First-principles data

Al2AsP (No. 122) / HSE06 / magnetization M 0.00 Bohr magnetons per atom
TiFe2Co4Si (R-3m) / r²SCAN / magnetization M 1.43 Bohr magnetons per atom
barium carbide (No. 123) / r²SCAN / magnetization M 0.00 Bohr magnetons per atom
Cu3BS3 (No. 36) / r²SCANh / magnetization M 0.00 Bohr magnetons per atom
pollucite-type CsGaSi2O6 (No. 88) / r²SCAN+rVV10 / magnetization M 0.00 Bohr magnetons per atom
Mn5O6 (No. 12) / r²SCAN / magnetization M 0.45 Bohr magnetons per atom
KCo3Te3 (No. 12) / r²SCAN+rVV10 / magnetization M 0.00 Bohr magnetons per atom
silver aluminum telluride (No. 92) / r²SCAN+rVV10 / magnetization M 0.00 Bohr magnetons per atom
ZrNbAs (No. 129) / r²SCAN / magnetization M 0.00 Bohr magnetons per atom
Ba3InS4Br (P-43m) / r²SCAN / magnetization M 0.00 Bohr magnetons per atom
K2CaSc2S5 (No. 8) / r²SCAN+rVV10 / magnetization M 0.00 Bohr magnetons per atom
Ba2YMoO6 (No. 12) / r²SCAN+U / magnetization M 0.10 Bohr magnetons per atom
SnH4 (Fd-3m) / rev-vdW-DF2 / magnetization M 0.00 Bohr magnetons per atom
SiNH (P213) / PBE / magnetization M 0.00 Bohr magnetons per atom
Co3MnN4 (No. 121) / r²SCAN / magnetization M 0.04 Bohr magnetons per atom
MgCuAs (No. 25) / r²SCAN / magnetization M 0.00 Bohr magnetons per atom
La2PdIn8 (No. 123) / r²SCAN / magnetization M 0.00 Bohr magnetons per atom
RbAg4As2 (No. 194) / r²SCAN / magnetization M 0.00 Bohr magnetons per atom
Sc2Au2Tl (No. 127) / r²SCAN / magnetization M 0.00 Bohr magnetons per atom
Eu2Sn (P63/mmc) / r²SCAN+rVV10 (remark: the magnetic order is undecided) / magnetization M 4.68 Bohr magnetons per atom
Pt5Al3 (No. 65) / PBE / magnetization M 0.00 Bohr magnetons per atom
rubidium molybdate (No. 70) / r²SCAN / magnetization M 0.00 Bohr magnetons per atom
Ba4Ru3O10 (No. 64) / r²SCAN / magnetization M 0.00 Bohr magnetons per atom
ZnMoTeO6 (No. 18) / PBE / magnetization M 0.00 Bohr magnetons per atom